DFT (PBEsol) run on RuCoSi₄ (R3̄m) finished: a = 3.735 angstrom, c-axis lattice parameter = 20.28 angstrom, ρ = 5.536 g/cc, mean nearest-neighbour (NN) spacing = 2.303 angstrom
GFN1-xTB (tight binding) run on ordered Si₂.₅Ge₀.₅N₄ (Pm), +3% biaxial strain in the (001) plane finished: orientationally averaged effective hole mass (harmonic average) = 1.802 m₀, energy relative to the unstrained structure = 19.98 meV atom⁻¹, mean in-plane stress σ_∥ (positive = tensile) = 9.012 GPa
GW (G0W0@PBE) run on ordered Ga₀.₅Sc₀.₅N (P3m1), on the lattice of GaAlN2 finished: theoretical band gap = 4.11 eV
SevenNet-0+D3(BJ) (machine-learned potential) run on Ge4N4SO (Cm) finished: shear modulus (VRH average) = 46.54 GPa, aggregate Young's modulus Y (VRH) = 112.2 GPa, Voigt-Reuss-Hill Poisson ratio ν_VRH = 0.206, polycrystalline P-wave velocity = 5.267 km/s, shear sound speed (polycrystalline) = 3.205 km/s, elastic-constant Debye temperature T_D = 432.6 K
DFT (PBEsol) run on GeSiC (Imm2), +2% biaxial strain in the (001) plane finished: a = 3.436 angstrom, cell length b = 3.488 angstrom, c-axis lattice parameter = 14.49 angstrom, ρ = 4.312 g/cc, mean nearest-neighbour (NN) spacing = 2.060 angstrom, shortest C–neighbor distance in the first coordination shell = 1.988 angstrom
DFT (PBEsol) run on PbZnS₂ (Cm), +0.75% biaxial strain in the (010) plane finished: longest center-to-vertex distance in the Zn coordination polyhedron = 2.265 angstrom, (010) out-of-plane strain = -0.306 %
r²SCAN+rVV10 run on PdNiSi₂ (Pmn2₁) finished: volume = 13.3 Å³/atom
PBE+U run on Eu₅Ni₂B₆ (R3̄m) finished: enthalpy of formation = -0.23 eV per atom
HSE06@PBE run on cubic SbRb₃ (Fm3̄m) finished: theoretical band gap = 1.08 eV [experimental value: band gap 1.0 eV (cubic, Li3Bi type, p-type)]
PBE+D3(BJ) run on HfTiBr₅Cl₃ (P1), +3% biaxial strain in the (001) plane, other dimensions held finished: theoretical band gap = 1.69 eV
GFN1-xTB (tight binding) run on Bi₃Se₄Br (C2/m), +0.8% uniaxial strain along [010] finished: energy relative to the unstrained structure = 0.314 meV atom⁻¹, tension-positive uniaxial stress = 0.493 GPa
DFT (PBEsol) run on ordered In₀.₇₅Al₀.₂₅As (R3m), -0.8% biaxial strain in the (0001) plane finished: (0001) out-of-plane strain = 0.471 %
SevenNet-l3i5+D3(BJ) (machine-learned potential) run on Sr2HfTiO6 (Pmm2), +1% uniaxial strain along [010] finished: volume = 13.2 Å³/atom
DFT (r2SCAN) run on SnSi5C6 (C2), +1.6% biaxial strain in the (100) plane finished: longest center-to-vertex distance in the C coordination polyhedron = 2.141 angstrom, (100) out-of-plane strain = -0.443 %
PW91 run on ordered W₀.₇₅Mo₀.₂₅O₃ (I4mm), -1% biaxial strain in the (001) plane finished: theoretical direct band gap = 0.282 eV
PBE+D3(BJ) run on MoReSe4 (P-6m2) finished: ρ = 8.563 g/cc, mean nearest-neighbour (NN) spacing = 2.524 angstrom, a = 3.258 angstrom, c-axis lattice parameter = 12.62 angstrom, average distance from the Mo site to its 6 nearest neighbors = 2.524 angstrom